Simulation summary

HSE06 hybrid DFT predicts that NiAgCu2 [P4/mmm] has an electronic density of states near the Fermi level (within about 0.4 eV) of 0.314 states/eV per atom.
HSE06 hybrid DFT predicts that a neutral Zr vacancy (13-fold site) in Zr6IrSb2 [P31m] (27-atom cell) has an electronic density of states near the Fermi level (within about 0.4 eV) of 0.675 states/eV per atom.
r2SCAN meta-GGA predicts that a Si-for-Ru substitution in pyrite-type RuO₂ (substitution level 1/8) has an electronic density of states near the Fermi level (within about 0.4 eV) of 0.559 states/eV per atom.
TM gives a Ta-for-Zr substitution (17-fold site) in Zr₅CoSb₃ [No. 193] (substitution level 1/20) an electronic density of states near the Fermi level (within about 0.4 eV) of 0.685 states/eV per atom.
DFT (PBEsol) gives a Br-for-Te substitution in ScTeS [No. 63] (substitution level 1/12) an electronic density of states near the Fermi level (within about 0.4 eV) of 0.342 states/eV per atom.
HSE06 hybrid DFT predicts that a neutral Ti vacancy in HfTiMoNi [No. 99] (32 atoms per supercell) has an electronic density of states near the Fermi level (within about 0.4 eV) of 0.605 states/eV per atom.
DFT (PBEsol) predicts that a Ca-for-Sr substitution in SrNiCuGa [No. 160] (substitution level 1/8) has an electronic density of states near the Fermi level (within about 0.4 eV) of 0.530 states/eV per atom.
DFT (PBEsol) gives I substituting for Te (next to 3 Ge and 3 Te) in GeSb2Te4 [R-3m] (under +1.5% of biaxial strain in the (0001) plane (on the ordered crystal's own axes), 25% I) (remark: doubtful) an electronic density of states near the Fermi level (within about 0.4 eV) of 0.579 states/eV per atom.
HISS gives a neutral Sn-on-Bi antisite in La₆SnBi [No. 123] (32 atoms per supercell) an electronic density of states near the Fermi level (within about 0.4 eV) of 1.017 states/eV per atom.
r²SCAN+SOC gives a Pt-for-Al substitution in Ta₂AlC MAX phase (substitution level 1/8) an electronic density of states near the Fermi level (within about 0.4 eV) of 0.342 states/eV per atom.
r2SCAN meta-GGA predicts that the neutral Ba self-interstitial in BaIrRhB₂ [No. 119] (25 atoms per supercell) has an electronic density of states near the Fermi level (within about 0.4 eV) of 0.346 states/eV per atom.
WC gives a Cd-for-In substitution in SrAu₂In [No. 166] (substitution level 1/8) an electronic density of states near the Fermi level (within about 0.4 eV) of 0.451 states/eV per atom.